## In3NSb2 (Immm), at 3 GPa
DFT (LDA) results
cell volume per atom: 21.2 A^3/atom

## GaB2Sb3 (P3m1)
revPBE+D3(BJ) results
density of states within about 0.2 eV of the Fermi energy: 0.105 states/eV per atom

## GaInO3 (R32), +0.75% uniaxial strain along [0001]
DFT-r2SCAN results
lattice parameter a: 5.270 Å
c: 14.04 Å
ρ: 6.860 g/cm³
mean NN distance: 2.033 Å
minimum first-shell coordination distance d_min of In: 2.092 Å
maximum first-shell In–neighbour separation r_max: 2.277 Å

## TlBiCl4 (Cmmm)
HSE06@PBE results
calculated minimum direct energy gap: 2.370 eV

## LaYLu2O6 (Pm)
DFT-PBE results
ρ: 7.879 g/cm³
mean NN distance: 2.253 Å
lattice parameter a: 5.926 Å
lattice parameter b: 3.663 Å
c: 6.543 Å
angle β between the conventional lattice vectors a and c: 91.05 degrees

## delafossite InCuO2 (R-3m)
DFT-PBE results
calculated bandgap: 0.24 eV

## Fe2RhCo (Cmcm), +3% (001) biaxial strain
DFT-PBE results
lattice parameter a: 6.039 Å
lattice parameter b: 8.559 Å
c: 4.024 Å
ρ: 8.733 g/cm³
mean NN distance: 2.492 Å
minimum first-shell coordination distance d_min of Rh: 2.566 Å

## HfMo2Si2 (I4/mmm), on the lattice of HfNi2Si2
DFT (LDA) results
density of states within about 0.2 eV of the Fermi energy: 0.805 states/eV per atom